Formula	System	Method	Remark	Result
thermal ALD, film: CoSi, starting surface: CoSi(100), mixed Co/Si termination, pulse sequence: Co(CO)3(NO), SiH2I2	doses: 10 Pa for 2 s then 100 Pa for 10 s, with 5 s purges	a mean-field microkinetic model on rev-vdW-DF2 (worse than guessing on published processes)	this model missed its lab check; growth from the precursor alone may be false; the model has no sink for the precursor's carbon, so any that stays limits growth; some by-products' volatility is assumed; saturation is unsure, as dense layers rebuild the surface; by-products leave only because the model's crowding weakens their binding; self-limited growth, off the film's composition, with solid SiO2 favoured; the amount may depend on the film's assumed reach; the precursor alone deposits more if its residues can form a compound; may be a numerical spike	net Co deposition per ALD cycle at 200 °C 16 atoms/nm²; net Si deposition per ALD cycle at 200 °C 32 atoms/nm²
CoSi2 film grown by thermal ALD from successive Co(CH2CHCH2)(CO)3, SiH4 and H2 exposures, in that order, on Si-terminated CoSi2(111)	doses: 10 Pa for 2 s then 100 Pa for 10 s then 100 Pa for 10 s, with 5 s purges	a mean-field microkinetic model on optB88-vdW//rev-vdW-DF2 (worse than guessing on published processes)	this model missed its lab check; growth from the precursor alone may be false; the model has no sink for the precursor's carbon, so any that stays limits growth; unlimited, CVD-like growth from an endless supply of gas, with solid C favoured	net Co deposition per ALD cycle at 400 °C 12 atoms/nm²; net Si deposition per ALD cycle at 400 °C 24 atoms/nm²